- hydroxylated (0001) surface of wurtzite ZnO with 5.6 bridging OH groups per nm², surface Zn atom (bonded to 4 O; 1.3 Å below the adsorbate-free surface's top heavy atom) beside the adsorbed product of the step OH* + H2O2 → OOH* + H2O, coverage 0.92 per nm²: r²SCAN ΔSCF on r²SCAN+rVV10 geometries (remark: the slab has an unscreened polarization field; the slab's own field lowers the top's lines by roughly 0.2 eV against the substrate's; its calibration, in a metal, may not carry over; the product may have lower forms) Zn 2p3/2 BE (vs. E_vac of the adsorbate-free surface, one-point calibration to experiment) 1024.75 eV